Formula	System	Method	Remark	Length of the breaking C-H bond in the transition state [angstrom]	Imaginary frequency of the transition state (magnitude, rigid slab) [cm^-1]	Bader charge on the adsorbate in the transition state (net) [e]	Zero-point energy contribution to the forward activation barrier [eV]
the reaction CH3CCHCCH3* → CH3CCHCCH2* + H* on Al-terminated Ni2Al3(10-11)	-	rev-vdW-DF2	-	1.69	741	-2.28	-0.15
the reaction CH2CHCH* → CHCHCH* + H* on Al/Cu-terminated θ-CuAl2(101)	-	rev-vdW-DF2	the surface itself rearranges	1.72	1030	-1.64	-0.16
the reaction HCHO* → HCO* + H* on Mo(110) precovered with 1.7 PhEt per nm²	1.75 nm² cell, PhEt: ethylbenzene	rev-vdW-DF2	the search may have missed a lower arrangement of the layer	1.59	965	-1.21	-0.12
the reaction Rh(MeCp)* → Rh(cyclo[C(CH2)CHCHCHCH])* + H* on Rh(211) precovered with 5.6 O per nm²	1.07 nm² cell	rev-vdW-DF2	the search may have missed a lower arrangement of the layer	1.55	628	0.37	-0.15